First-principles data

Compound  Symmetry  Case  Method  Remark  Electron band mass [m0]  measured
rock salt lithium chloride  -  -  PW91  -  0.45  -
ordered Hf<sub>0.5</sub>Zr<sub>0.5</sub>O<sub>2</sub>  I4<sub>1</sub>/a  +1.5% uniaxial strain along [001]  GLLB-SC  -  1.23  -
CsScF4  I-4m2  -  DFT (PBEsol)  doubtful  1.67  -
open-framework silicon (Si24)  -  -1.2% uniaxial strain along [010]  vdW-DF-C09  doubtful: the result may have an error that comes from the set-up or the analysis  0.29  unstrained Si (phase not stated): electron mass 0.19 m_e (smallest effective mass)
PbMnCl<sub>2</sub>I<sub>2</sub>  -  isolated sheet, +4.8% biaxial strain in its plane  revPBE  -  2.30  -
ordered Ga<sub>0.5</sub>Al<sub>0.5</sub>Sb  P3m1  -0.75% uniaxial strain along [11-20]  PBE+D3  -  0.05  -
hafnium disulfide  -  isolated sheet  DFT (PBEsol)  -  0.40  -
ordered Cs<sub>0.5</sub>K<sub>0.5</sub>F  P4/mmm  -  mBJ  -  0.75  -
Sr<sub>2</sub>InNbO<sub>6</sub>  Fm-3m  -  DFT (PBEsol)  doubtful  2.53  -
NaIO<sub>2</sub>Cl<sub>2</sub>  Cmcm  -  DFT-LDA  -  0.91  -
ZrSiC2  R3m  on the lattice of TiSiC2  DFT (PBEsol)  -  0.43  -
beta-Pb<sub>3</sub>P<sub>2</sub>O<sub>8</sub>  -  +3% biaxial strain in the (11-20) plane, other dimensions held  rev-vdW-DF2  -  0.58  -